DFT results

BEEF-vdW, on RPBE's structures predicts that the (111) face of PbPd6Li (Fm-3m) (slab: large) has an E_ads(C) from BEEF-vdW of 2.06 eV, a BEEF-vdW adsorption energy of CH3 of 0.71 eV and a ΔΔE_ads(C − CH3) from DFT with BEEF-vdW of 1.34 eV.
DFT-r2SCAN gives GaCoZr (P-62m) a bulk modulus K of 144 GPa.
DFT-r2SCAN predicts that IrCaGe3 (I4mm) has a net magnetization of 0.0 μB/atom.
DFT-r2SCAN gives Sc2Ge3O9 (P63/mcm) an electronic contribution to the dielectric constant from r2SCAN of 3.53.
r2SCAN+rVV10 predicts that Ga5Mn2Sc (I4/mmm) has a largest atomic magnetic moment of 3.33 μ_B, a saturation magnetic polarisation J_s of 0.00 T, an unsigned degree of spin polarisation at E_F of 0.00 % and an energy of the lowest non-ferromagnetic order relative to the ferromagnetic state of -12 meV per magnetic atom.
DFT-r2SCAN predicts that In24CoSi23O72 (P312) has a formation energy of -2.3 eV per atom.
r2SCAN+rVV10 gives chalcopyrite InLiSe2 a lowest antisite pair formation energy of 1.11 eV.
DFT-r2SCAN gives the (11-22) face of AlMn8NbHf2 (P3m1) a surface energy of 2.0 J/m2.